Within HSE06+D3, LiPO2 (P2_1/m, no. 11) is found to have a ⟨d⟩ from the P site to its 3 NNs of 1.628 Å.

Within r2SCAN+D3(BJ), GePSe (C2/m, no. 12) is found to have a ⟨d⟩ from the P site to its 3 NNs of 2.323 Å.

Within DFT (PBEsol), KPN5O2 (P2_1/c, no. 14) is found to have a ⟨d⟩ from the P site to its 3 NNs of 1.824 Å.